We ran GGA-PBEsol on ordered ZnSnP0.5Sb0.5Bi (P1, #1) and found that its volume is 30 Å³/atom. When a (1 0 0)-oriented surface of TlSe-type In0.5Ga0.5Se (8.1 Å thick film) is calculated with r2SCAN+D3(BJ)-ATM, the surface energy is 0.2 J/m2. We ran SOGGA on a (10-10)-oriented surface of Zr3Pt2AuAl3 (P-62m, #189) (5.9 Å thick film) and found that its work function is 3.6 eV. We ran HISS on UMn4P2 (P42/mnm) and found that its computed band gap is 0.0 eV.